Simulation summary

* K<sub>2</sub>AgAuO<sub>4</sub> [P-1, No. 2]: PBEsol (remark: doubtful: the cell and its end members may not have kept one structure) enthalpy of mixing ΔH<sub>mix</sub> from the P21/c end members KAgO<sub>2</sub> and KAuO<sub>2</sub> -2.892 meV atom⁻¹